trigonal NaBaAsF$_6$ in P312
functional: DFT (r2SCAN)
in-plane (ab) electron effective mass: 1.2 m₀
m$_e$*[001]: 1.4 m₀

hexagonal TlLuS$_2$ in P6$_3$/mmc
functional: r2SCAN+rVV10
in-plane (ab) electron effective mass: 0.42 m₀
m$_e$*[001]: 0.48 m₀

rhombohedral In$_3$Ga$_2$F$_9$ in R$\bar{3}$c
functional: DFT (r2SCAN)
in-plane (ab) electron effective mass: 0.46 m₀
m$_e$*[001]: 0.82 m₀

monoclinic BaCeMoN$_4$ in P2$_1$/m
functional: DFT (r2SCAN)
electron effective mass along b: 14 m₀
m$_e$* at 17° from a: 20 m₀

trigonal CsHoMnCl₆ in P312
functional: r2SCAN+U+rVV10
in-plane (ab) electron effective mass: 4.4 m₀
m$_e$*[001]: 22 m₀

triclinic K$_2$Mo(BO$_3$)$_2$ in P$\bar{1}$
functional: r2SCAN+U
m$_e$* at 2° from a: 1.4 m₀
electron effective mass at 14° from the normal to the ac plane: 8.5 m₀

monoclinic Na$_2$Mn(SeO$_4$)$_2$·2H$_2$O in P2$_1$/c
functional: r2SCAN+U
electron mass 6° off the c-axis: 0.51 m₀
electron effective mass along b: 0.57 m₀
m$_e$* at 6° from the (100) plane normal: 0.58 m₀

ZnMnO3 in C2/m
functional: r2SCAN+U
effective electron mass at 4° to the [101] direction: 1.8 m₀
electron effective mass along b: 3.2 m₀
effective electron mass at 5° to the [10$\bar{1}$] direction: 3.7 m₀

tetragonal Li$_2$LaNpO$_2$Se$_2$ in P4mm
functional: DFT (r2SCAN)
in-plane (ab) electron effective mass: 0.46 m₀
m$_e$*[001]: 0.93 m₀

monoclinic potassium hexachlorotungstate(IV) in C2/m
functional: r2SCAN+U+rVV10
m$_e$* at 18° from the (100) plane normal: 3.5 m₀
electron effective mass along b: 6.7 m₀
electron mass 18° off the c-axis: 7.6 m₀

trigonal tellurium disulfide in P$\bar{3}$m1
functional: r2SCAN+rVV10
in-plane (ab) electron effective mass: 0.14 m₀
m$_e$*[001]: 0.56 m₀

NaTl2USe4 in P2/m
functional: r2SCAN+rVV10
electron effective mass along b: 2.6 m₀
electron mass 3° off the c-axis: 4.3 m₀
m$_e$* at 3° from the (100) plane normal: 28 m₀